α-Al2O3 (space group R-3c), N-H pair (N_O–H_i), charge -1, spin 1/2, about C1 symmetry, nucleus: Al with 6 O at 1.88 to 1.97 Å and 1 H at 1.93 Å, 1.93 Å from the atom with the most spin | r2SCAN on HSE06 geometries (remark: this charge is never the stable one; the isotropic part lacks core polarization) | ²⁷Al Fermi contact coupling A_iso -26.8 MHz | ²⁷Al dipolar hyperfine coupling b (A∥ = a_iso + 2b) 3.11 MHz
2H-AlN, P incorporated on the Al sublattice (P_Al), charge -3, spin 1/2, about C1 symmetry, nucleus: Al with 4 N at 1.86 to 1.92 Å and 1 P at 2.55 Å, 2.55 Å from the atom with the most spin | DD-PBE0 on HSE06 geometries (remark: this charge is never the stable one; rough, as it's sensitive to the k-mesh; the isotropic part lacks core polarization) | ²⁷Al Fermi contact coupling A_iso -7.20 MHz | ²⁷Al dipolar hyperfine coupling b (A∥ = a_iso + 2b) 1.21 MHz